Simulation summary

ordered ScSbSe0.75S0.25 (#107) by DFT-r2SCAN => ΔEf -1.20 eV per atom
Pt2Sn3 (P63/mmc), Re substituting for Sn (6-fold site), 4.17% Re by DFT-PBEsol => near-Fermi-level density of states (DOS, window half-width ≈ 0.4 eV) 0.337 states/eV per atom, degree of spin polarisation around EF 0.06 %, net μ_spin per cell 0.957 Bohr magnetons, maximum site-projected spin moment 0.899 Bohr magnetons
CdSn3Zn2O6 (#6), sulfur on the oxygen site (S_O) (site 3 of 6), 1 in every 12 substituted by RS-DDH => theoretical widest DOS gap near the Fermi level EF 0.994 eV, theoretical energy gap between occupied and unoccupied states 0.994 eV
In2Ga2BAs5 (#8), (010) surface, film thickness 4.0 Å by DFT-HSE06 => theoretical lowest direct bandgap 2.123 eV
SrSiV2O8 (P-3), (10-10) surface, 13.8 Å film by HISS (remark: doubtful: it includes the strain energy of another functional's geometry) => surface energy 0.84 J/m²
La2BiO2 (#139), hafnium on the bismuth site (Hf_Bi), 11.1% Hf doping by DFT-r2SCAN => near-Fermi-level density of states (DOS, window half-width ≈ 0.4 eV) 0.236 states/eV per atom
CsMgTlCl6 (#149), (11-20) surface, film thickness 6.6 Å by DFT-PBEsol => ionization energy 7.15 eV
CdHg2Te3 (F222) by PET-MAD-S 1.6 (machine-learned potential) => volume 28.4 Å³/atom
Pd2Si (#189), aluminum on the palladium site (Al_Pd) (11-fold site), 5.56% Al doping by DFT-HSE06 => near-Fermi-level density of states (DOS, window half-width ≈ 0.4 eV) 0.156 states/eV per atom
U2TlSe6 (#71), (100) surface, film thickness 5.9 Å by DFT-PBEsol => surface energy 0.89 J/m²
Ti3In (#225), (110) surface, film thickness 6.9 Å by DFT-HSE06 => near-Fermi-level density of states (DOS, window half-width ≈ 0.2 eV) 0.478 states/eV per atom, degree of spin polarisation around EF -2.74 %
MoPt2 (#63) by DFT (LDA) => near-Fermi-level density of states (DOS, window half-width ≈ 0.4 eV) 0.597 states/eV per atom
Sr6RhPt (#163), neutral platinum self-interstitial (Pt_i), 32-atom supercell, referenced to the pure elements by DFT-PBEsol => E_form -1.11 eV
NaAgCdSe2 (#156), (11-20) surface, film thickness 4.3 Å by DFT-PBEsol => avg. NN distance rNN 2.592 Å, distance between the top and bottom atomic planes of the slab 3.201 Å, separation of the closest pair of atoms 2.485 Å
Cu2GaAl3 (P-4m2), Co substituting for Cu, 1 in 8 by BEEF-vdW => near-Fermi-level density of states (DOS, window half-width ≈ 0.4 eV) 0.354 states/eV per atom
YNiSi (I41md), neutral Y vacancy, 30-atom cell by DFT (LDA) => near-Fermi-level density of states (DOS, window half-width ≈ 0.4 eV) 0.740 states/eV per atom
L10 NiCu, silver on the nickel site (Ag_Ni), 1 in every 16 substituted by DFT (LDA) (remark: doubtful: it includes the strain energy of another functional's geometry) => energy of substitution 0.58 eV
ordered ScTa0.5Nb0.5Ge, (001) slab, approximately 15 Å thick by optB86b-vdW => near-Fermi-level density of states (DOS, window half-width ≈ 0.2 eV) 0.876 states/eV per atom
ordered In1.5Al1.5N2P (#1) by LAK => theoretical energy gap between occupied and unoccupied states 0.000 eV
InGaSeTe (P3m1), sheet, 3 layers by DFT (LDA) (remark: doubtful: the smearing may have much effect on the result) => EA 5.53 eV
Sc2TiZnN (P4/mmm) by DFT-PBEsol => near-Fermi-level density of states (DOS, window half-width ≈ 0.4 eV) 0.597 states/eV per atom
ScTaO4 (#65) by WC => theoretical energy band gap 2.60 eV
A15 Nb3Ir, chromium on the niobium site (Cr_Nb), 1 in every 24 substituted by mBEEF (remark: doubtful: it includes the strain energy of another functional's geometry) => energy of substitution 0.91 eV
ordered Cd0.5Hg0.5Te (#156), (11-20) surface, film thickness 4.6 Å by HSE03 (remark: doubtful: it includes the strain energy of another functional's geometry) => surface energy 0.12 J/m²